r2SCAN+rVV10 and r2SCAN gives MoWSe4 (P-6m2) a strongest Raman line of 253 cm-1, a strongest Raman line percent of area of 55, a strongest Raman line efficiency of 2400 ×10⁻⁹ per cm per sr, a total Raman efficiency of 4400 ×10⁻⁹ per cm per sr and a mean electronic permittivity of 12.30.
r2SCAN predicts that Ga2Rh3La (P6/mmm) has a strongest Raman line of 179 cm-1.
r2SCAN gives β-Li3PO4 a strongest Raman line of 933 cm-1, a strongest Raman line percent of area of 64, a strongest Raman line efficiency of 46 ×10⁻⁹ per cm per sr, a total Raman efficiency of 73 ×10⁻⁹ per cm per sr and a mean electronic permittivity of 2.44.
r2SCAN predicts that BeZnSi2P4 (I-4) has a strongest Raman line of 226 cm-1, a strongest Raman line percent of area of 25, a strongest Raman line efficiency of 740 ×10⁻⁹ per cm per sr, a total Raman efficiency of 3000 ×10⁻⁹ per cm per sr and a mean electronic permittivity of 9.13.
r2SCAN predicts that MoO3 (Pna21) has a strongest Raman line of 859 cm-1, a strongest Raman line percent of area of 51, a strongest Raman line efficiency of 5200 ×10⁻⁹ per cm per sr, a total Raman efficiency of 10000 ×10⁻⁹ per cm per sr and a mean electronic permittivity of 5.30. When MoO3 (Pnma) is measured, the electronic permittivity is 5.31.
r2SCAN predicts that Y4Ba3O9 (R32) has a strongest Raman line of 319 cm-1, a strongest Raman line percent of area of 19, a strongest Raman line efficiency of 52 ×10⁻⁹ per cm per sr, a total Raman efficiency of 270 ×10⁻⁹ per cm per sr and a mean electronic permittivity of 3.90.
r2SCAN gives ZnCdS2 (P-4m2) a strongest Raman line of 70 cm-1, a strongest Raman line percent of area of 45, a strongest Raman line efficiency of 150 ×10⁻⁹ per cm per sr, a total Raman efficiency of 340 ×10⁻⁹ per cm per sr and a mean electronic permittivity of 5.50.
r2SCAN+rVV10 and r2SCAN predicts that smirnite (Bi2O5Te) has a strongest Raman line of 766 cm-1, a strongest Raman line percent of area of 25, a strongest Raman line efficiency of 850 ×10⁻⁹ per cm per sr, a total Raman efficiency of 3400 ×10⁻⁹ per cm per sr and a mean electronic permittivity of 5.15.
r2SCAN+rVV10 and r2SCAN predicts that GeAs4Se8 (F-43m) has a strongest Raman line of 85 cm-1, a strongest Raman line percent of area of 51, a strongest Raman line efficiency of 130000 ×10⁻⁹ per cm per sr, a total Raman efficiency of 250000 ×10⁻⁹ per cm per sr and a mean electronic permittivity of 13.83.
r2SCAN gives Y2TiMoO8 (I-4) a strongest Raman line of 882 cm-1, a strongest Raman line percent of area of 42, a strongest Raman line efficiency of 850 ×10⁻⁹ per cm per sr, a total Raman efficiency of 2000 ×10⁻⁹ per cm per sr and a mean electronic permittivity of 4.61.
r2SCAN+rVV10 and r2SCAN gives Ba(OH)2·H2O (Pmc21) a strongest Raman line of 3719 cm-1, a strongest Raman line percent of area of 17, a strongest Raman line efficiency of 38 ×10⁻⁹ per cm per sr, a total Raman efficiency of 220 ×10⁻⁹ per cm per sr and a mean electronic permittivity of 2.73.
r2SCAN gives ZnBaO2 (Pna21) a strongest Raman line of 58 cm-1, a strongest Raman line percent of area of 10, a strongest Raman line efficiency of 51 ×10⁻⁹ per cm per sr, a total Raman efficiency of 500 ×10⁻⁹ per cm per sr and a mean electronic permittivity of 3.90.